First-principles data

Crystal  Case  Functional  Remark  Ionization energy [eV]
MoS2  sheet, on the lattice of MoSe2  GGA-PBE  -  5.70
GeS6TaV  atomically thin sheet, keeping the SnTaVS6 lattice  r2SCAN meta-GGA  -  5.79
HfSe2Te2Zr  atomically thin sheet, +0.8% equibiaxial in-plane strain  HSE06 hybrid DFT  -  5.07
PtSe4Sn  atomically thin sheet, -1% equibiaxial in-plane strain  DFT-LDA  -  5.56
Al2GaInSe6  atomically thin sheet, +3.6% equibiaxial in-plane strain  PBE+D3(BJ)  doubtful  6.05
MoTe2  atomically thin sheet  r2SCAN meta-GGA  -  5.07
OSn  atomically thin sheet, +6% equibiaxial in-plane strain  r2SCAN meta-GGA  -  5.34
Br3Cr  atomically thin sheet  DFT-LDA  -  6.28
BaBi2Te4  sheet  DFT-LDA  -  5.83
InTe  atomically thin sheet  r²SCAN+D4+SOC  -  5.52
Cl4HgZn  atomically thin sheet, uniaxial strain of +0.75% in the sheet plane, transverse to the shortest primitive vector  GGA-PBE  -  7.49
C5Si3  atomically thin sheet, -0.8% equibiaxial in-plane strain  GGA-PBEsol  doubtful  4.77
BiI6Sb  atomically thin sheet, uniaxially strained by -2% along a shortest lattice vector  r2SCAN meta-GGA  -  6.53
SSe3Zr2  atomically thin sheet  GGA-PBE  -  6.38
GeSb2SeTe3  sheet, +4% biaxial strain in its plane  PBE+D2  doubtful  4.74
NbReS4  atomically thin sheet  GGA-PBE  -  5.73